TaNb11, (001) film, about 15 Å thick, with Cr for the outermost Nb | GGA-PBEsol | density of states within about 0.2 eV of the Fermi energy 1.288 states/eV per atom | spin polarization P close to the Fermi level 3.38 % | maximum local spin moment 2.347 Bohr magnetons
(100)-oriented CaHfIr surface (space group P4/nmm, tetragonal), 11.2 Å thick film | HSE06 | density of states within about 0.2 eV of the Fermi energy 0.764 states/eV per atom
(010)-oriented TiCoAl surface (space group Cmcm, orthorhombic), 10.4 Å thick film | MS-PBEl | density of states within about 0.2 eV of the Fermi energy 0.790 states/eV per atom
Pt4NiCu5, (100) slab, approximately 13 Å thick, indexed in the ordered unit cell, with Co on the outermost Cu sites | GGA-PBEsol | density of states within about 0.2 eV of the Fermi energy 1.016 states/eV per atom | spin polarization P close to the Fermi level -49.58 % | maximum local spin moment 2.079 Bohr magnetons
ZrNb2C3 (space group Immm), (010) surface, 6.8 Å film | GGA-PBEsol | density of states within about 0.2 eV of the Fermi energy 0.254 states/eV per atom
YScPd2, (110) film, about 7 Å thick | MS-B86bl | density of states within about 0.2 eV of the Fermi energy 0.654 states/eV per atom
Ti5Nb (space group Amm2, orthorhombic) | vdW-DF2 | density of states within about 0.2 eV of the Fermi energy 1.359 states/eV per atom
(0001)-oriented V4Cr2Mn3 surface (space group P-3m1, trigonal), 14.9 Å thick film | HSEsol | density of states within about 0.2 eV of the Fermi energy 0.474 states/eV per atom
PdAuIn (space group R-3m), (11-20) surface, 8.8 Å film | GGA-PBEsol | density of states within about 0.2 eV of the Fermi energy 0.346 states/eV per atom
Zr2Pt2Ga (space group C2/c, monoclinic) | GGA-PBEsol | density of states within about 0.2 eV of the Fermi energy 0.768 states/eV per atom | Voigt–Reuss–Hill shear modulus 50.94 GPa | aggregate Young's modulus Y (VRH) 139.2 GPa | ν_H 0.366 | polycrystalline longitudinal sound velocity 4.450 km/s | aggregate shear-wave velocity V_S 2.048 km/s
(001)-oriented Ag8Al surface (space group I4/mmm, tetragonal), 6.1 Å thick film | HSE06 (remark: doubtful: the k-mesh, or the interpolation on it, may be too coarse) | density of states within about 0.2 eV of the Fermi energy 0.259 states/eV per atom
(110)-oriented CrRu5Al4 surface (space group P4/mmm, tetragonal), 8.4 Å thick film | GAM (remark: doubtful) | density of states within about 0.2 eV of the Fermi energy 0.987 states/eV per atom | spin polarization P close to the Fermi level 21.86 % | maximum local spin moment 2.852 Bohr magnetons
(110)-oriented ZrTi2Nb2N5 surface (space group I4mm, tetragonal), 4.4 Å thick film | GGA-PBEsol | density of states within about 0.2 eV of the Fermi energy 0.679 states/eV per atom
HfTiMnRh, (110) film, about 9 Å thick | r²SCAN (remark: doubtful) | density of states within about 0.2 eV of the Fermi energy 0.573 states/eV per atom | spin polarization P close to the Fermi level -33.08 % | maximum local spin moment 3.442 Bohr magnetons
V6Mo2Mn (space group C2/m), (010) surface, 4.3 Å film | r²SCAN | density of states within about 0.2 eV of the Fermi energy 1.504 states/eV per atom
Ca2Pd6Sb (space group C2/m, monoclinic) | GGA-PBEsol | density of states within about 0.2 eV of the Fermi energy 0.467 states/eV per atom | Voigt–Reuss–Hill shear modulus 34.13 GPa | aggregate Young's modulus Y (VRH) 93.02 GPa | ν_H 0.363 | polycrystalline longitudinal sound velocity 4.359 km/s | aggregate shear-wave velocity V_S 2.023 km/s
CeCu2Si2, (100) slab, ~8 Å thick, outermost Ce replaced by La | LDA+U | density of states within about 0.2 eV of the Fermi energy 1.089 states/eV per atom
CoGaGe, (110) film, about 10 Å thick (on the ordered crystal's own axes), with Ni for the outermost Co | AM05 | density of states within about 0.2 eV of the Fermi energy 0.636 states/eV per atom
MgScNi (space group Cmcm, orthorhombic) | LDA | density of states within about 0.2 eV of the Fermi energy 0.679 states/eV per atom
(100)-oriented HfAsP surface (space group P4/nmm, tetragonal), 7.2 Å thick film | TASK (remark: doubtful) | density of states within about 0.2 eV of the Fermi energy 0.478 states/eV per atom
WSnS4 (space group C2/m, monoclinic), isolated sheet, 4-layer slab | rev-vdW-DF2 | density of states within about 0.2 eV of the Fermi energy 0.348 states/eV per atom
MnFeAl (space group P4/nmm, tetragonal) | vdW-DF-cx | density of states within about 0.2 eV of the Fermi energy 0.983 states/eV per atom | spin polarization P close to the Fermi level 31.85 % | maximum local spin moment 1.682 Bohr magnetons
MnFe4 (space group R-3m, rhombohedral) | r²SCAN | density of states within about 0.2 eV of the Fermi energy 0.693 states/eV per atom | spin polarization P close to the Fermi level -58.74 % | maximum local spin moment 3.545 Bohr magnetons
Fe4NiAl5 (space group P4/mmm), (110) surface, 4.0 Å film | BEEF-vdW (remark: doubtful) | density of states within about 0.2 eV of the Fermi energy 0.731 states/eV per atom | spin polarization P close to the Fermi level -38.69 %